DFT results

When a thin (0001)-oriented layer of Sn2Sc6O (about 10 Å thick (on the ordered crystal's own axes), with Al for the outermost Sc) is calculated with hybrid DFT (HSE06), the calculated band gap is 0.00 eV.

When a (11-20)-oriented surface of GaPtCa (P-6m2) (8.6 Å film) is calculated with hybrid DFT (HSE06), the calculated band gap is 0.00 eV.

When a (10-10)-oriented surface of Ru2Cr (P63/mmc) (7.1 Å film) is calculated with DFT (r2SCAN) (remark: doubtful), the calculated band gap is 0.00 eV.

We ran hybrid DFT (HSE06) on the (100) surface of SrCo2N2 (I4/mcm) (6.0 Å film) and found that its calculated band gap is 0.68 eV.

We ran HSEsol on a (10-10)-oriented surface of TlMg2 (P-62m) (14.1 Å film) and found that its calculated band gap is 0.00 eV.

We ran hybrid DFT (HSE06) on YZr2Zn9 (R-3m) and found that its calculated band gap is 0.00 eV.

We ran MVS on CoMnSe2 (P-4m2) and found that its calculated band gap is 0.00 eV.

When a (100)-oriented surface of PtHfSr (P4/nmm) (4.7 Å film) is calculated with hybrid DFT (HSE06), the calculated band gap is 0.00 eV.